First-principles data

crystal	symmetry	method	result
lanthanum oxysulphate (La2O2(SO4))	C2/c, #15	DFT-r2SCAN	Fröhlich coupling α of the electrons 4.50; binding of the electrons' large polaron 266.4 meV; Fröhlich coupling α of the holes 7.46; electronic permittivity behind the polarons 3.58; static permittivity behind the polarons 14.6; mean energy of the longitudinal polar phonons 55 meV
rubidium iodate (RbIO3)	I-43m, #217	DFT-r2SCAN	Fröhlich coupling α of the electrons 3.48; binding of the electrons' large polaron 105.3 meV; Fröhlich coupling α of the holes 3.00; binding of the holes' large polaron 90.3 meV; electronic permittivity behind the polarons 3.32; static permittivity behind the polarons 8.3
phosphoryl nitride (PON)	I-4m2, #119	DFT-r2SCAN	Fröhlich coupling α of the electrons 1.40; binding of the electrons' large polaron 167.4 meV; mass of the electrons' large polaron 0.708 mₑ; Fröhlich coupling α of the holes 2.94; binding of the holes' large polaron 358.4 meV; mass of the holes' large polaron 4.346 mₑ
rubidium aluminium tungstate (RbAlW2O8)	P-3m1, #164	DFT-r2SCAN	Fröhlich coupling α of the electrons 7.18; electronic permittivity behind the polarons 2.74; static permittivity behind the polarons 5.7; mean energy of the longitudinal polar phonons 57 meV